Q: What does r2SCAN+rVV10 give for a (001) slab of K<sub>2</sub>MnV<sub>2</sub>O<sub>7</sub> [P4<sub>2</sub>/mnm, tetragonal] (remark: may be polar)?
A: The γ<sub>surf</sub> is 0.98 J/m2.

Task: estimate the DFT (r2SCAN) result for a (031) slab of Ti<sub>5</sub>Si<sub>4</sub> [Pnma, orthorhombic].
Answer: γ<sub>surf</sub> 2.07 J/m2

Q: What does r2SCAN+rVV10 give for a (110) slab of ordered CdGeAs<sub>1.5</sub>P<sub>0.5</sub> [C2, monoclinic]?
A: The γ<sub>surf</sub> is 0.83 J/m2.

Task: estimate the DFT (r2SCAN) result for a (010) slab of BaO<sub>3</sub> [Aea2, orthorhombic].
Answer: γ<sub>surf</sub> 0.41 J/m2

Task: estimate the DFT (r2SCAN) result for a (103) slab of AgMgBeAlTe<sub>4</sub> [I-4, tetragonal].
Answer: γ<sub>surf</sub> 0.41 J/m2

Q: What does DFT (r2SCAN) give for the (100) surface of Ag2CuTaS4 [P-42m]?
A: The γ<sub>surf</sub> is 0.36 J/m2.

Task: estimate the DFT (r2SCAN) result for the (10-10) surface of Lu5Zr3Co16 [P3m1].
Answer: γ<sub>surf</sub> 1.98 J/m2

Q: What does DFT (r2SCAN) give for a (105) slab of Ta<sub>2</sub>W<sub>3</sub>Si<sub>10</sub> [I4/mmm, tetragonal]?
A: The γ<sub>surf</sub> is 2.25 J/m2.

Q: What does r2SCAN+rVV10 give for a (10-13) slab of TlI<sub>3</sub> [P-3c1, trigonal] (remark: perhaps lowered by a distortion)?
A: The γ<sub>surf</sub> is 0.28 J/m2.

Task: estimate the DFT (r2SCAN) result for a (013) slab of Cs<sub>2</sub>WO<sub>4</sub> [Pnma, orthorhombic].
Answer: γ<sub>surf</sub> 0.23 J/m2

Q: What does DFT (r2SCAN) give for the (11-21) surface of PmCu2BS4 [P3121]?
A: The γ<sub>surf</sub> is 0.64 J/m2.

Task: estimate the DFT-PBEsol result for a (10-10) slab of SrPtAg<sub>4</sub> [P-6m2, hexagonal].
Answer: γ<sub>surf</sub> 0.97 J/m2

Q: What does DFT (r2SCAN) give for a (10-1) slab of NaAlSi<sub>8</sub>(CN<sub>2</sub>)<sub>6</sub>N<sub>8</sub> [P2, monoclinic] (remark: may be polar)?
A: The γ<sub>surf</sub> is 1.37 J/m2.

Task: estimate the r2SCAN+D4 result for the (0001) surface of Ga4HfSe6 [R-3m].
Answer: γ<sub>surf</sub> 0.12 J/m2

Task: estimate the r2SCAN+rVV10 result for a (01-12) slab of ScRhO<sub>3</sub> [R3c, rhombohedral] (remark: may be polar).
Answer: γ<sub>surf</sub> 1.73 J/m2

Task: estimate the DFT (r2SCAN) result for a (0001) slab of V<sub>3</sub>AlC<sub>2</sub> [P6<sub>3</sub>/mmc, hexagonal].
Answer: γ<sub>surf</sub> 2.42 J/m2